Calculated properties

[r2SCAN] tetragonal Sr2IrPd3As4 [P-4m2]: density of states at the Fermi level with spin-orbit coupling = 0.57 per eV per atom
[r2SCAN] tetragonal LaAu2AlGe [P4/nmm]: La 5d projected DOS at the Fermi level (states/eV per La atom) = 0.60, La 4f projected DOS at the Fermi level (states/eV per La atom) = 0.096, Au 5d projected DOS at the Fermi level (states/eV per Au atom) = 0.083, Al 3p projected DOS at the Fermi level (states/eV per Al atom) = 0.27, Ge 4s projected DOS at the Fermi level (states/eV per Ge atom) = 0.027, Ge 4p projected DOS at the Fermi level (states/eV per Ge atom) = 0.32
[r2SCAN] tetragonal MgHf3Mn2 [P4/mmm]: principal component of the electric field gradient at the magnesium site = -0.27 ×10²¹ V/m², η_Q(Mg) = 0.00, magnitude of e²qQ/h at the Mg site = 1.31 MHz, highest nuclear quadrupole resonance frequency of magnesium = 0.392 MHz, principal component of the electric field gradient at the manganese site = 1.90 ×10²¹ V/m², η_Q(Mn) = 0.00
[r2SCAN] tetragonal La2Cu3AuGa4 [P-4m2]: average Bader charge of La = 1.55 e, average Bader charge of Cu = -0.50 e, average Bader charge of Au = -1.08 e, average Bader charge of Ga = -0.13 e
[r2SCAN] monoclinic PtAg4 [C2/m]: bulk modulus = 127 GPa
[r²SCAN+rVV10] tetragonal Rb2EuMgBi2 [P-4m2]: principal component of the electric field gradient at the bismuth site = -49.9 ×10²¹ V/m², η_Q(Bi) = 0.63, magnitude of e²qQ/h at the Bi site = 509 MHz, highest nuclear quadrupole resonance frequency of bismuth = 82.1 MHz
[r2SCAN] Ba3Ir4Sn4 [I-43m]: spectral reflectance R(λ) at 450 nm = 43 %, spectral reflectance R(λ) at 550 nm = 41 %, spectral reflectance R(λ) at 633 nm = 48 %, spectral reflectance R(λ) at 650 nm = 47 %
[r2SCAN] filled skutterudite YFe4P12: real part of the dielectric function at 633 nm = 23, ε″(633 nm) = 15
[r2SCAN] orthorhombic Y4Pd3Al [Pmm2]: volume-specific absorption cross-section σ_abs/V of a small sphere in H₂O (400–700 nm) = 25 μm²/μm³, volume-specific absorption cross-section σ_abs/V of a small sphere in H₂O (700–1350 nm) = 5.8 μm²/μm³
[r²SCAN+rVV10] rhombohedral K3Y3TeS8 [R-3m]: principal component of the electric field gradient at the potassium site = -1.94 ×10²¹ V/m², η_Q(K) = 0.23, magnitude of e²qQ/h at the K site = 2.82 MHz, highest nuclear quadrupole resonance frequency of potassium = 1.42 MHz, principal component of the electric field gradient at the yttrium site = 2.89 ×10²¹ V/m², η_Q(Y) = 0.11
[r2SCAN] NbPdGe [Pnma]: calculated band-gap energy = 0.00 eV
[r2SCAN] monoclinic niobium(IV) pyrophosphate [P2_1]: ⟨V_Bader⟩(Nb) = 10.5 Å^3, ⟨V_Bader⟩(P) = 2.8 Å^3, ⟨V_Bader⟩(O) = 16.5 Å^3
[r²SCAN+U] Ba2NpCmO6 [C2/m]: ΔE_f = -3.38 eV/atom
[r2SCAN] orthorhombic BiInO4 [Cmmm]: DOS at the Fermi level = 0.014 per eV per atom
[r²SCAN+rVV10 shifted to the HSE06 gap] orthorhombic CuPO3 [Pbcm]: real part of the refractive index for E ∥ a at 589 nm = 1.74, real part of the refractive index for E ∥ b at 589 nm = 1.78, refractive index along the c axis at 589 nm = 1.87
[r²SCAN+U shifted to the HSE06 gap] defect pyrochlore RbFe2F6: real part of the refractive index for E ∥ a at 589 nm = 1.56, real part of the refractive index for E ∥ b at 589 nm = 1.54, refractive index along the c axis at 589 nm = 1.58